First-principles data

r2SCAN+rVV10 gives a gain peak (mostly the O-H stretch of hydrogen-bonded OH bonded to two Al and Ru; the lower in wavenumber of 2 such) in the infrared difference spectrum (after less before, reacting groups only, field normal to the surface, 20 cm-1 line width) of the step O-H* + RuCp2 → O-Ru(C5H5)* + CpH on hydroxylated α-Al₂O₃(0001) slab bearing 15.3 bridging OH per square nanometer of surface (1.4 nm² per periodic cell) (remark: such values missed their lab check in r2SCAN+rVV10; the product may have lower forms) a band position (harmonic approximation) of 3511 cm-1.
GGA-PBEsol gives the band of the wag of NH2 bonded to Hf and Si (the 2nd highest in wavenumber of 3 such; one mode per cell) at the reacting site before the step N-H* + N-HfCl3* → (N)2HfCl2* + HCl (earlier: HfCl4 binds at N-H and loses Cl as HCl) on β-Si₃N₄(0001) with 6.0 NH₂/nm² and 6.0 NH/nm² (1.5 nm² per periodic cell) (remark: not checked against measurements) a per-cell infrared absorption intensity for light polarized normal to the surface of 2.3 km/mol.
r2SCAN ΔSCF on HSE06 geometries predicts that a Hf atom (bonded to 7 O at 2.02 to 2.31 Å; 6.5 Å from the defect's centre; 4.1 Å into the monoclinic HfO2 from the interface) at interstitial H (charge +1; 0.2 Å into the monoclinic HfO2 from the interface) in a stack of m-HfO₂(001)/a-SiO₂ heterostructure (remark: atoms' shifts narrowly missed their lab check; one small model of the interface; the frozen core made Hf's shifts 21% too large in test molecules) has a ΔE_B(Hf 4f) relative to the average inside defect-free monoclinic HfO₂ of 0.10 eV.
optB86b-vdW gives ZrSSe(Se-Zr-S)/PtSe₂ in AbC BcA stacking, ZrSSe on top and its atoms listed from the bottom (stacking written from the bottom layer up, anion sites capitalized, lattice mismatch fully accommodated by strain) (remark: not checked against measurements) a ΔV (top vacuum − bottom vacuum) of 1.6 mV, a frequency of the shearing vibration between rigid layers of 12.3 cm-1 and an interlayer breathing mode frequency in the rigid-layer approximation of 30.3 cm-1.
r²SCAN predicts that the V_Y-Hᵢ complex in C-type Y₂O₃ (charge -2, C1 symmetry, local vibrational mode: the 2nd highest of 3 found about its light atoms, a bend or wag of H across its bond to O) has a harmonic wavenumber ν̃ of 820 cm-1 and a harmonic frequency ω with an O atom 0.97 Å away from the defect's H labeled as ¹⁸O instead of ¹⁶O of 818 cm-1.
r2SCAN+rVV10 predicts that the ligand transfer F* + Zn(CH3)2 → CH3* + ZnF(CH3), which hands CH3 to a top Si atom (originally bonded to 3 O and 1 F) on amorphous SiO₂ with 4.1 F/nm² (1.45 nm² slab cell) (remark: this method missed its lab check on barriers; one patch of a glass that a learned potential made; the surface is metastable, as it has a lower form) has a barrier height measured from the adsorbed state of 1.50 eV, an E_TS relative to the separated reactants of 1.09 eV, a reverse activation barrier relative to the adsorbed products of 1.29 eV and a maximum energy climb along the path through desorption, from any state to a later one of 1.50 eV.
RPBE gives Zr diffusion along the coincidence interface of Cu(111) with Al-terminated α-Al₂O₃(0001) (lattices matched 13:4 by surface cells, in-plane rotation 13.9°, Al₂O₃ lattice strained to fit by -4.2% and -4.2%) (remark: the same calculation in r2SCAN missed its lab check; an idealized interface; the cell's two interfaces act on each other across the thin layer) a relative stability of substitutional Zr (energy above the lowest-energy Zr state there) of 0.43 eV and an energy of the Zr–vacancy complex on Cu sites above the most stable Zr configuration there of 0.00 eV.
HSE06 on r2SCAN geometries predicts that an O atom (bonded to 4 In at 2.10 to 2.24 Å) in In₂O₃ with an amorphous structure (quenched sample no. 7, free of defects) (remark: such values missed their lab check; a learned potential made the glass) has a ¹⁷O quadrupole coupling constant (C_Q) of 2.45 MHz.
r2SCAN+rVV10 gives the noncentrosymmetric orthorhombic Pca2₁ polymorph of Hf₀.₅Zr₀.₅O₂ (ε = +2% (biaxial), (011) film, Hf₁₆Zr₁₆O₆₄ SQS supercell, uniform P reversal along the tetragonal-mediated path) (remark: not checked against measurements; the tetragonal structure is distorted) a polarization reversal barrier of 59.9 meV per formula unit, a c-axis spontaneous polarization, half the polarization change on switching of 48.1 μC cm⁻² and a projection of the spontaneous electric polarisation onto the film normal of 33.3 μC cm⁻².
harmonic transition-state theory on r2SCAN+rVV10//rev-vdW-DF2 predicts that the reaction Al(N(CH3)2)2* + ZrBr4* → Al(N(CH3)2)2Br* + ZrBr3* on Al-terminated D023-ZrAl3(110) (remark: the same calculation in rev-vdW-DF2 missed its lab check on barriers) has a log10 of the site-normalized forward rate constant in s⁻¹ at unit coverages, 200 °C of 5.6, a log10 of the site-normalized forward rate constant in s⁻¹ at unit coverages, 300 °C of 6.8, a log10 of the site-normalized forward rate constant in s⁻¹ at unit coverages, 400 °C of 7.7 and a log10 of the site-normalized backward rate constant in s⁻¹ at unit coverages, 300 °C of 10.2.
r2SCAN molecular dynamics predicts that one impact of a neutral 25 eV Ar atom on H-terminated Si(110) (one H per surface Si atom) (normal incidence, aimed 0.1 Å from the highest Si atom, on a line passing 0.91 Å from an H 1.2 Å above the top and 0.10 Å from an Si at the top, slab at 0 K, depths below the host's highest atom, negative above it) (remark: one trajectory, not a mean) has an increase in potential energy at t = 1.2 fs of -0.01 eV, an increase in potential energy at t = 7.1 fs of 0.14 eV, an increase in potential energy at t = 13.1 fs of 1.05 eV, an increase in potential energy at t = 19.7 fs of 3.32 eV, an increase in potential energy at t = 26.9 fs of 11.42 eV and an increase in potential energy at t = 28.4 fs of 12.69 eV.
LC-ωPBE-D3(BJ)/SMD//B3LYP-D4 predicts that aqueous germanium–hydrogen bond oxidation in the Ge(SiH₃)₂(OH)–H cluster model of SiGe with H₂O₂ as the oxidant (microsolvated by 3 additional H2O, c(etchant) = 1 mol/L, oxidation in multiple steps) (remark: this method missed its lab check) has a complexation free energy at 25 °C (reactant complex minus separated reactants) of 21.0 kJ/mol, a Gibbs free energy of the first transition state (Ge-O bond formation and 3 H transfers) relative to the separated reactants at 25 °C of 103.3 kJ/mol, a ΔG(separated reactants → intermediate adduct) at 25 °C of 93.7 kJ/mol, a relative Gibbs energy of TS2 at 25 °C (forming H–O, breaking Ge–H and O–O, separated reactants = 0) of 173.7 kJ/mol and a relative Gibbs energy of the post-reaction complex (25 °C, separated reactants as zero) of -363.2 kJ/mol.